- tetragonal NiCu4 (P42/m, No. 84), 4 GPa: LDA (VWN) density of electronic states g(E) within roughly 0.4 eV on either side of the Fermi level 0.492 states/eV per atom
- tetragonal Ta4CoP (P4/mcc, No. 124): GGA-PBEsol density of electronic states g(E) within roughly 0.4 eV on either side of the Fermi level 0.739 states/eV per atom
- monoclinic TaNb2Ni2Al7 (Cm, No. 8), 16 GPa: r²SCAN density of electronic states g(E) within roughly 0.4 eV on either side of the Fermi level 0.517 states/eV per atom
- orthorhombic YSc3Pd8Cu4 (Immm, No. 71), uniaxial strain ∥ [001]: -1.5%: GGA-PBEsol density of electronic states g(E) within roughly 0.4 eV on either side of the Fermi level 0.334 states/eV per atom, E(ε) − E(0) 1.856 meV per atom, σ (uniaxial, tension positive) -2.459 GPa
- orthorhombic Ti3TaC3 (Cmcm, No. 63), -1.6% biaxial strain parallel to (010): HSEsol+SOC density of electronic states g(E) within roughly 0.4 eV on either side of the Fermi level 0.271 states/eV per atom
- In4Al3As4Bi3 (R3m): rMS-RPBEl density of electronic states g(E) within roughly 0.4 eV on either side of the Fermi level 0.105 states/eV per atom
- orthorhombic Ge5C (Fmmm, No. 69): GGA-PBEsol density of electronic states g(E) within roughly 0.4 eV on either side of the Fermi level 0.181 states/eV per atom
- trigonal Hf3VS2Se6 (P3m1, No. 156): rev-vdW-DF2 density of electronic states g(E) within roughly 0.4 eV on either side of the Fermi level 0.318 states/eV per atom, DOS spin polarization near E_F 60.27 %, maximum site-projected spin moment 1.258 μB